DFT results

1. Ti3WRu4 intermetallic (R-3m, rhombohedral), (11-20) surface plane, 10.8 Å thin film: HSE06 calculated energy band gap 0.00 eV
2. Co, (0001) film, about 10 Å thick, with Rh for the outermost Co: HSE06 calculated energy band gap 0.00 eV